Compound, System, Functional, Mass density ρ [g/cm³], Effective polar phonon frequency perpendicular to c [cm-1], Effective polar phonon frequency parallel to c [cm-1]
"GaN (wurtzite), Zn content 12.5% and Sn content 12.5% of cation sites", "fully relaxed Ga₃₆Zn₆Sn₆N₄₈ supercell, one special quasi-random structure", r2SCAN+rVV10, 6.268, 520, 493